DFT results

Within GGA-PBEsol, the (11-20) surface of BaMgC2O6 [R-3m] (5.0 Å film) is found to have a calculated minimum direct band gap of 4.056 eV.
wurtzite BP was studied in GGA-PBEsol, where its a equals 3.180 Å, its length of lattice vector c equals 5.275 Å, its mass density equals 3.004 g cm⁻³, its mean distance to the closest neighbouring atom equals 1.952 Å and its shortest interatomic contact equals 1.952 Å. Experiment gives BP (cubic, F-43m) a density of 2.9 g/cm³ (298 K).
The (110) surface of rock-salt BaS [Fm-3m] (20.2 Å film) was studied in GGA-PBE, where its electron affinity (EA) equals 2.2 eV. When BaS (cubic, Fm-3m) is measured, the electron affinity is 0.84 eV (800 K).
Pb4SSe2Te [Pmmm] was studied in PET-OMat-S (machine-learned potential), where its isotropic shear modulus μ (Hill approximation) equals 21.60 GPa, its Hill-averaged Young's modulus equals 55.77 GPa, its Poisson's ratio from the Hill-averaged bulk and shear moduli equals 0.291, its polycrystalline longitudinal elastic wave velocity v_l equals 3.070 km s⁻¹, its transverse elastic wave velocity in the polycrystal equals 1.667 km s⁻¹ and its Θ_D (elastic) equals 177.0 K.